interstitial C at the Σ11 (113)[1-10] symmetric tilt grain boundary in L12 Al3Sc, most stable site, one solute atom per 1.11 nm²
functional: DFT (r2SCAN)
distance from the C solute to the nearest Al atom: 2.04 Å
distance from the C solute to the nearest Sc atom: 2.20 Å
Bader charge on the C solute atom: -3.22 e
carbon solute atomic volume from Voronoi analysis: 9.2 Å^3